Calculated properties

According to r2SCAN meta-GGA, BaMgAgAl (R3m) has an interband ε2 (3 eV) of 10 and an interband ε2 (5 eV) of 3.1.
At the r2SCAN meta-GGA level, Sr2Cu3P4 (Ibam) shows an interband ε2 (3 eV) of 9.9 and an interband ε2 (5 eV) of 8.7.
At the r2SCAN meta-GGA level, Co2FeGe (P4/mmm) shows an interband ε2 (3 eV) of 16 and an interband ε2 (5 eV) of 8.6.
According to r2SCAN meta-GGA, HfCo4In (F-43m) has an interband ε2 (3 eV) of 15 and an interband ε2 (5 eV) of 9.2.
According to r2SCAN meta-GGA, La3Pt4Al4 (Immm) has an interband ε2 (0.5 eV) of 71, an interband ε2 (0.75 eV) of 41, an interband ε2 (1 eV) of 33, an interband ε2 (1.25 eV) of 25, an interband ε2 (1.5 eV) of 24 and an interband ε2 (2 eV) of 15.
According to r2SCAN meta-GGA, Hf4Ir3Pd (Pm) has an interband ε2 (0.5 eV) of 71, an interband ε2 (0.75 eV) of 43, an interband ε2 (1 eV) of 30, an interband ε2 (1.25 eV) of 23, an interband ε2 (1.5 eV) of 20 and an interband ε2 (2 eV) of 16.
According to r2SCAN meta-GGA, Sr2Ca2Ni3C5 (C2/m) has an interband ε2 (3 eV) of 7.0 and an interband ε2 (5 eV) of 3.6.
At the r2SCAN meta-GGA level, ordered Zr0.5Ti1.5Pd (P4mm) shows an interband ε2 (3 eV) of 10 and an interband ε2 (5 eV) of 9.2.